{"formula": "Sr2NiGe2", "sg": "C2/m", "case": "(010)-oriented surface, 4.3-Å-thick slab", "xc": "hybrid DFT (HSE06)", "remark": "doubtful: it includes the strain energy of another functional's geometry", "surface energy [J/m2]": 0.63}
{"formula": "BeHg3Te4", "sg": "I-42m", "case": "(100)-oriented surface, 15.7-Å-thick slab", "xc": "LAK", "remark": "doubtful: the cells may differ in a second way, such as a distortion that only some of them made, so their differences needn't come from the stated change", "calculated band gap [eV]": 1.07}
{"formula": "tetragonal SiS2", "case": "Rh_{Si}, 1 in every 8 substituted", "xc": "hybrid DFT (HSE06)", "remark": "doubtful: the run may have ended in a false, metastable or unconverged electronic or spin state", "calculated gap between filled and empty levels [eV]": 0.000}
{"formula": "InGaWO6", "sg": "P-42_1m", "case": "neutral Va_{O} (next to 2 In and 1 W), 36-site supercell", "xc": "hybrid DFT (HSE06)", "calculated widest gap near the Fermi level [eV]": 1.940, "calculated gap between filled and empty levels [eV]": 1.940}
{"formula": "CaY8", "sg": "I4/mmm", "case": "neutral N_{i}, 27-site supercell", "xc": "r2SCAN+D3(BJ)", "density of states within about 0.4 eV of the Fermi level [states/eV per atom]": 1.502}
{"formula": "Co5Ge3", "sg": "P6_3/mcm", "case": "Pb_{Ge}, 1 in every 12 substituted", "xc": "HISS", "remark": "doubtful: the run may have ended in a false, metastable or unconverged electronic or spin state", "density of states within about 0.4 eV of the Fermi level [states/eV per atom]": 0.157, "spin polarisation near the Fermi level [%]": 27.74, "net spin moment of the cell [μB]": 27.99, "largest spin moment on one atom [μB]": 1.918}
{"formula": "SrLaAsS", "sg": "R3m", "case": "neutral S_{i}, 28-site supercell", "xc": "DFT (r2SCAN)", "largest shift of a host atom [Å]": 0.260}
{"formula": "InAlTe2S", "sg": "Cm", "xc": "MACE-MPA-0+D3(BJ) (machine-learned potential)", "bulk modulus [GPa]": 25}